DFT results

formula & space group & method & compression modulus [GPa] \\
\hline
tetragonal CaIrGe$_3$ & I4mm, tetragonal & PET-OMat-S (machine-learned potential) & 87 \\
monoclinic Cs$_2$Rb$_2$TlBr$_5$ & C2, monoclinic & HSE06 & 12 \\